formula  space group  functional  result
SrAu2P4  Fddd  DFT-r2SCAN  nearest neighbours (P–P) 2.21 Å; nearest neighbours (Au–P) 2.35 Å; nearest neighbours (Sr–Au) 3.28 Å
YSeBr  Pmmn  r2SCAN+rVV10  hole mass (along a) 0.44 m_e; hole mass (along b) 0.72 m_e
Sr3Ge2Si2  C2/m  DFT-r2SCAN  reflectance (450 nm) 41 %; reflectance (550 nm) 39 %; reflectance (633 nm) 39 %; reflectance (650 nm) 39 %
TlCd3Cl7  C2/m  DFT-HSE06  theoretical least direct gap 4.21 eV; theoretical band gap with spin-orbit coupling 3.81 eV; theoretical least direct gap with spin-orbit coupling 4.14 eV
Bi2S6O21  P-1  DFT-HSE06  theoretical band gap 6.0 eV
Ra3In4O9  R-3m  DFT-r2SCAN  mean Bader charge (Ra) 1.59 e; mean Bader charge (In) 1.90 e; mean Bader charge (O) -1.38 e
C14 WBe2  P63/mmc  DFT-r2SCAN  absorption of a small sphere in water (400 to 700 nm) 11 μm²/μm³; absorption of a small sphere in water (700 to 1350 nm) 3.8 μm²/μm³
Cs2Rb2BeSb2  R-3m  r2SCAN+rVV10  volume 47 Å³/atom
HfZrPt2  Amm2  DFT-r2SCAN  colour CIELAB (L*) 76; colour CIELAB (a*) 3; colour CIELAB (b*) 4; colour CIELAB (C*) 5
Ta5Co  Cmmm  DFT-r2SCAN  field gradient Vzz (Co) 3.38 ×10²¹ V/m²; field gradient's asymmetry (Co) 0.14; quadrupole coupling size (Co) 34.4 MHz; highest NQR line (Co) 7.35 MHz
TaCr2  P6_3/mmc  DFT-r2SCAN  field gradient Vzz (Ta) 1.98 ×10²¹ V/m²; field gradient's asymmetry (Ta) 0.00; quadrupole coupling size (Ta) 151 MHz; highest NQR line (Ta) 32.5 MHz
Hf8CN4  R-3m  DFT-r2SCAN  volume 14 Å³/atom